DFT results

We ran transition-state theory on optB88-vdW//r2SCAN+rVV10 on the reaction Ru(PhEt)(Et-chd) → Ru(PhEt)* + Et-chd* (Ru(PhEt)(Et-chd) = (1-ethyl-1,4-cyclohexadiene)(ethylbenzene)ruthenium) at a full inhibitor layer of 3-hexyne (bound by hexyne → C6H9* + ½ H2; 3.2 per nm²), less one molecule per cell, on clean Ru(0001) (cell footprint 1.57 nm², gas pressure set to 10 Pa) (remark: not checked against measurements; from a constrained structure, not a true saddle; the final products' energy is unknown; with estimated vibrations) and found that its log10 of the net turnover frequency in s⁻¹ at 150 °C, neglecting competing reactions is -47.7, its log10 of the net turnover frequency in s⁻¹ at 250 °C, neglecting competing reactions is -38.7 and its log10 of the net turnover frequency in s⁻¹ at 350 °C, neglecting competing reactions is -32.5.
When the reaction Ru(tmm)(CO)3 → Ru(tmm)(CO)2* + CO (Ru(tmm)(CO)3 = tricarbonyl(trimethylenemethane)ruthenium) at a full inhibitor layer of CF3COOH (bound by CF3COOH + OH* → C2O2F3* + H2O; 3.4 per nm²) on amorphous SiO2 surface bearing 4.1 OH groups per nm² (cell footprint 1.45 nm², gas pressure set to 10 Pa) is calculated with transition-state theory on rev-vdW-DF2//r2SCAN+rVV10 (remark: not checked against measurements; an unconfirmed saddle; one patch of a glass that a learned potential made; the separated products may be too high; the slab has a lower form; with estimated vibrations), the log10 of the net turnover frequency in s⁻¹ at 150 °C, neglecting competing reactions is -23.7, the log10 of the net turnover frequency in s⁻¹ at 250 °C, neglecting competing reactions is -19.5 and the log10 of the net turnover frequency in s⁻¹ at 350 °C, neglecting competing reactions is -16.7.
We ran transition-state theory on rev-vdW-DF2//r2SCAN+rVV10 on the reaction C4H9S* + H2O → BuSH + OH* at a full inhibitor layer of butanethiol (bound by BuSH → C4H9S* + ½ H2; 5.6 per nm²) on bare TiN(100) (1.78 nm² cell, gas at 10 Pa) (remark: r2SCAN+rVV10 missed its lab check on layers' densities and losses; includes a rearrangement of the surface; the loss may only thin the layer) and found that its log10 of the net turnover frequency in s⁻¹ at 150 °C, neglecting competing reactions is 4.8, its log10 of the net turnover frequency in s⁻¹ at 250 °C, neglecting competing reactions is 4.7, its log10 of the net turnover frequency in s⁻¹ at 350 °C, neglecting competing reactions is 4.6 and its log10 of the net turnover frequency in s⁻¹ at 450 °C, neglecting competing reactions is 4.4.
We ran transition-state theory on r2SCAN+rVV10 on the reaction [C2H3O2]* + HfCp(NMe2)3 → NMe2* + [C2H3O2]Hf(C5H5)(NMe2)2 (HfCp(NMe2)3 = (cyclopentadienyl)tris(dimethylamido)hafnium) at a full inhibitor layer of acetic acid (bound by AcOH + NH2* → C2H3O2* + NH3; 4.3 per nm²) on amorphous Si3N4 with surface densities of 4.3 NH2 and 4.3 NH per nm² (cell footprint 1.16 nm², gas pressure set to 10 Pa) (remark: not checked against measurements; a higher saddle may lie on the way; its edge-sharing tetrahedra may be unusually reactive; one patch of a glass that a learned potential made; the slab has a lower form; with estimated vibrations) and found that its log10 of the net turnover frequency in s⁻¹ at 150 °C, neglecting competing reactions is -34.0, its log10 of the net turnover frequency in s⁻¹ at 250 °C, neglecting competing reactions is -28.3 and its log10 of the net turnover frequency in s⁻¹ at 350 °C, neglecting competing reactions is -24.4.